{"formula": "Ni8AgCu4Sn3", "sg": "Pmmm, No. 47", "case": "point defect Co_Ni (next to 2 Ag, 4 Cu, 4 Ni and 2 Sn), sublattice concentration 1/16", "xc": "r2SCAN+rVV10", "density of states within about 0.4 eV of the Fermi energy [states/eV per atom]": 0.499}
{"formula": "CaZn3Ga", "sg": "I4mm, No. 107", "case": "point defect In_Ga, sublattice concentration 1/5", "xc": "MS0", "density of states within about 0.4 eV of the Fermi energy [states/eV per atom]": 0.383}
{"formula": "Sc4S", "sg": "R-3m, No. 166", "case": "point defect Se_S, sublattice concentration 1/7", "xc": "HSE06", "density of states within about 0.4 eV of the Fermi energy [states/eV per atom]": 0.969}
{"formula": "Hf7TiC8", "sg": "P4/mmm", "case": "B substituting for C (site 1 of 4), 1 in 16", "xc": "rev-vdW-DF2", "density of states within about 0.4 eV of the Fermi energy [states/eV per atom]": 0.170}
{"formula": "TaMoCN", "sg": "P3m1, No. 156", "case": "point defect C_N (q = 0) (next to 6 Ta), 32-atom host supercell", "xc": "PBEsol", "density of states within about 0.4 eV of the Fermi energy [states/eV per atom]": 0.348}
{"formula": "NbMoSe4", "sg": "R3m, No. 160", "xc": "v2-sregTM", "density of states within about 0.4 eV of the Fermi energy [states/eV per atom]": 0.402}
{"formula": "Ta2CuAl5", "sg": "P4/mmm, No. 123", "case": "point defect Au_Cu, sublattice concentration 1/4", "xc": "HSE06", "density of states within about 0.4 eV of the Fermi energy [states/eV per atom]": 0.401}
{"formula": "Hf5ZrC6", "sg": "P-3m1, No. 164", "case": "point defect H_i (q = 0), 36-atom host supercell", "xc": "PBEsol", "density of states within about 0.4 eV of the Fermi energy [states/eV per atom]": 0.144}